Calculations on the reaction CH2* → CH* + H* on Mo(111) with optB88-vdW//rev-vdW-DF2 (remark: the same calculation in rev-vdW-DF2 missed its lab check) yield an E_a from the adsorbed reactant of 0.41 eV.
Calculations on the reaction RhCl(PF3)2* → Rh(PF3)2* + Cl* on Rh(111) precovered with 12.7 H per nm² (1.57 nm² cell) with RPBE//rev-vdW-DF2 yield an E_a from the adsorbed reactant of 0.27 eV, an apparent activation energy relative to the gas-phase reactant of -0.90 eV and a transition-state energy relative to that on the clean surface, both referenced to the gas phase of 0.72 eV.
Calculations on CH2NH2* → CH2* + NH2* on Si-terminated PtSi(011) (b < a < c) with RPBE//rev-vdW-DF2 yield an E_a from the adsorbed reactant of 0.74 eV.
With optB88-vdW//rev-vdW-DF2, we obtain for the elementary step CCC* → C2* + C* on Al3Ti(110) with Al termination (remark: the same calculation in rev-vdW-DF2 missed its lab check; the surface itself rearranges; the barrier may be too low, as DFT didn't follow the whole path) an E_a from the adsorbed reactant of 2.35 eV.
With optB88-vdW//rev-vdW-DF2, we obtain for the step Al(acac)Cl2_ad → Al(acac)Cl_ad + Cl_ad on the Al/Ir-terminated IrAl(110) slab (acac: acetylacetonate) (remark: the same calculation in rev-vdW-DF2 missed its lab check) an E_a from the adsorbed reactant of 0.40 eV and an apparent activation energy relative to the gas-phase reactant of -1.38 eV.
With r2SCAN+rVV10//rev-vdW-DF2, we obtain for the reaction CH2NH2* → CH2NH* + H* on Si-terminated C49-TiSi2(021) (axes a < c < b) (remark: the same calculation in rev-vdW-DF2 missed its lab check; the surface itself rearranges) an E_a from the adsorbed reactant of 1.22 eV.
Calculations on WCl5(ads) → WCl4(ads) + Cl(ads) on the W(110) surface with optB88-vdW//rev-vdW-DF2 (remark: the same calculation in rev-vdW-DF2 missed its lab check; it probably has a faster way to split) yield an E_a from the adsorbed reactant of 0.11 eV and an apparent activation energy relative to the gas-phase reactant of -5.43 eV.
Calculations on the reaction Ru(C2H5)Cp(CO)2* → Ru(CH3CH)Cp(CO)2* + H* on Ru(0001) precovered with 3.8 NH per nm² (1.59 nm² cell) with optB88-vdW//rev-vdW-DF2 (remark: the same calculation in rev-vdW-DF2 missed its lab check on clean surfaces' barriers) yield an E_a from the adsorbed reactant of 0.74 eV, an apparent activation energy relative to the gas-phase reactant of -1.51 eV and a transition-state energy relative to that on the clean surface, both referenced to the gas phase of 0.79 eV.
With r2SCAN+rVV10//rev-vdW-DF2, we obtain for isomerization of the cyclic adsorbate cyclo[CCCH2CH2CH(O)CCHCH2]* to ring-opened CCHCH2CCCH2CH2CHO* on Ir(211) (remark: the same calculation in rev-vdW-DF2 missed its lab check) an E_a from the adsorbed reactant of 0.85 eV.
With optB88-vdW//rev-vdW-DF2, we obtain for the reaction Ni(Me-amd)* → Ni* + Me-amd* on Si-terminated NiSi2(111) (Me-amd: N,N'-dimethylacetamidinate) (remark: the same calculation in rev-vdW-DF2 missed its lab check; a much lower path may exist) an E_a from the adsorbed reactant of 1.25 eV.
Calculations on the reaction cyclo[C(CH2CH3)CH2CH2CH2CH2]* → cyclo[C(CH2CH3)CH2CH2CH2CH]* + H* on Ni-terminated δ-Ni2Si(100) (axes b < a < c) with optB88-vdW//rev-vdW-DF2 (remark: the same calculation in rev-vdW-DF2 missed its lab check) yield an E_a from the adsorbed reactant of 0.05 eV.
Calculations on the reaction AlH(N(CH3)2)2* → Al(N(CH3)2)2* + H* on Al-terminated RuAl(100) with r2SCAN+rVV10//rev-vdW-DF2 (remark: the same calculation in rev-vdW-DF2 missed its lab check) yield an E_a from the adsorbed reactant of 1.46 eV and an apparent activation energy relative to the gas-phase reactant of -2.14 eV.
With optB88-vdW//rev-vdW-DF2, we obtain for the elementary step cyclo[CH(SiCl2)CHCHCHCH]* → cyclo[CH(SiCl)CHCHCHCH]* + Cl* over Si-terminated MoSi2(112) (tetragonal phase) (remark: the same calculation in rev-vdW-DF2 missed its lab check; the surface itself rearranges) an E_a from the adsorbed reactant of 0.78 eV.
Calculations on the elementary step Sc(CH3CH(CH2)CH3)Cl2* → ScCl2* + CH3CH(CH2)CH3* over Al–Sc-terminated Al3Sc(111) with r2SCAN+rVV10//rev-vdW-DF2 (remark: the same calculation in rev-vdW-DF2 missed its lab check; an earlier saddle may be higher) yield an E_a from the adsorbed reactant of 0.17 eV.
Calculations on splitting of chemisorbed CH2CCH into adsorbed CHCCH and a hydrogen adatom on Si-terminated CoSi2(111) with RPBE//rev-vdW-DF2 yield an E_a from the adsorbed reactant of 1.36 eV.
With rev-vdW-DF2, we obtain for decomposition of adsorbed AlH(CH3)2Cl to adsorbed AlH(CH3)Cl and adsorbed CH3 on Al-terminated θ-CuAl2(001) (remark: this method missed its lab check; an adsorbate has partly split) an E_a from the adsorbed reactant of 0.42 eV.
With optB88-vdW//rev-vdW-DF2, we obtain for CCCC(a) → CCC(a) + C(a) on a tetragonal WSi2(112) slab terminated by Si (remark: the same calculation in rev-vdW-DF2 missed its lab check; the surface itself rearranges; the barrier may be too low, as DFT didn't follow the whole path; the barrier may be far too high, as the path may not begin at the reactant's lowest pose) an E_a from the adsorbed reactant of 1.51 eV.
With RPBE//rev-vdW-DF2, we obtain for the dissociation of adsorbed SiI3N(CH3)2 into adsorbed N(CH3)2 and SiI3 on Si-terminated ZrSi2(021) (lattice parameters c < a < b) (remark: the path may rise further; only an estimate, as no saddle converged; the reactant is unbound in this method, so this means little; the top lies below the separated reactants or products) an E_a from the adsorbed reactant of -0.20 eV.
Calculations on the reaction I2* → 2 I* on Si-terminated NbSi2(10-12) with RPBE//rev-vdW-DF2 (remark: the saddle is mainly another motion than the bond's breaking) yield an E_a from the adsorbed reactant of 0.14 eV and an apparent activation energy relative to the gas-phase reactant of -0.15 eV.
With optB88-vdW//rev-vdW-DF2, we obtain for the reaction Mo(NH3)Cl4* → Mo(NH3)Cl3* + Cl* on Mo/N-terminated β-Mo2N(001) (remark: the same calculation in rev-vdW-DF2 missed its lab check) an E_a from the adsorbed reactant of 0.39 eV.
With r2SCAN+rVV10//rev-vdW-DF2, we obtain for the reaction Ti(CH3CH(CH3)O)(NH2)* → Ti(CH3CH(CH3)OH)(NH)* on N/Ti-terminated TiN(100) (remark: the same calculation in rev-vdW-DF2 missed its lab check) an E_a from the adsorbed reactant of 2.59 eV.
Calculations on RhCl(PF3)2 dissociation into RhCl(PF3) and PF3 on the Si-terminated (011) surface of MnP-type RhSi (lattice axes b < a < c) with rev-vdW-DF2 (remark: this method missed its lab check; it probably has a faster way to split) yield an E_a from the adsorbed reactant of 0.80 eV and an apparent activation energy relative to the gas-phase reactant of -3.02 eV.
Calculations on the reaction COOH* → CO2* + H* on Al-terminated Al3Ta(110) with RPBE//rev-vdW-DF2 (remark: further bonds break past the saddle) yield an E_a from the adsorbed reactant of 1.21 eV.
Calculations on the reaction CH2NH* → CH2* + NH* on N-terminated ε-TaN(10-11) with optB88-vdW//rev-vdW-DF2 (remark: the same calculation in rev-vdW-DF2 missed its lab check) yield an E_a from the adsorbed reactant of 1.33 eV and an apparent activation energy relative to the gas-phase reactant of -1.99 eV.